Computed values

At the DFT (r2SCAN) level, Ba2ScSbO6 (space group Fm-3m) (at 300 K) shows a phonon frequency below which 50% of the heat is carried of 70 1/cm and a phonon frequency below which 90% of the heat is carried of 229 1/cm. According to r²SCAN+rVV10, NaSrP (space group P6̄2m, no. 189) (300 K) has a phonon frequency below which 50% of the heat is carried of 54 1/cm and a phonon frequency below which 90% of the heat is carried of 159 1/cm. According to DFT (r2SCAN), trivanadium tetrasulfide (V₃S₄) (space group P6₃/m, no. 176) (600 K) has a phonon frequency below which 50% of the heat is carried of 70 1/cm and a phonon frequency below which 90% of the heat is carried of 124 1/cm. At the DFT (r2SCAN) level, diamond-cubic Ge (space group Fd-3m) (at 600 K) shows a phonon frequency below which 50% of the heat is carried of 59 1/cm and a phonon frequency below which 90% of the heat is carried of 145 1/cm. At the r²SCAN+U level, Cu2AlCrO4 (space group P-3m1) (at 300 K) shows a phonon frequency below which 50% of the heat is carried of 117 1/cm and a phonon frequency below which 90% of the heat is carried of 288 1/cm. According to DFT (r2SCAN), Zn₃BeSe₄ (space group I4̄2m, no. 121) (600 K) has a phonon frequency below which 50% of the heat is carried of 47 1/cm and a phonon frequency below which 90% of the heat is carried of 93 1/cm. According to r²SCAN+rVV10, Ca₃As₂P (space group P6̄2m, no. 189) (300 K) has a phonon frequency below which 50% of the heat is carried of 58 1/cm and a phonon frequency below which 90% of the heat is carried of 150 1/cm. At the DFT (r2SCAN) level, Ag₂BeGeSe₄ (space group I4̄, no. 82) (300 K) shows a phonon frequency below which 50% of the heat is carried of 31 1/cm and a phonon frequency below which 90% of the heat is carried of 91 1/cm. According to DFT (r2SCAN), MgS (space group P63mc) (at 300 K) has a phonon frequency below which 50% of the heat is carried of 95 1/cm and a phonon frequency below which 90% of the heat is carried of 181 1/cm. According to DFT (r2SCAN), MgHfN₂ (space group R3̄m, no. 166) (300 K) has a phonon frequency below which 50% of the heat is carried of 97 1/cm and a phonon frequency below which 90% of the heat is carried of 234 1/cm. At the r²SCAN+rVV10 level, A7 antimony (300 K) shows a phonon frequency below which 50% of the heat is carried of 48 1/cm and a phonon frequency below which 90% of the heat is carried of 82 1/cm. According to DFT (r2SCAN), SrGeTeO6 (space group P312) (at 300 K) has a phonon frequency below which 50% of the heat is carried of 79 1/cm and a phonon frequency below which 90% of the heat is carried of 238 1/cm.